{"compound": "amorphous InGaZnO4 generated with a cooling rate of 270 K/ps", "system": "O atom (bonded to 2 Ga and 1 Zn; 2.80 Å from the defect) at an O vacancy (charge +2; the missing O was bonded to 1 Ga and 2 Zn; nearest metals Zn at 2.2 Å, Zn at 2.4 Å, Ga at 2.5 Å, Ga at 2.7 Å and Ga at 2.7 Å)", "method": "LAK on r²SCAN geometries", "remark": "such values missed their lab check; a learned potential made the glass; includes a lasting rearrangement of the glass", "¹⁷O QCC (C_Q) [MHz]": 5.17}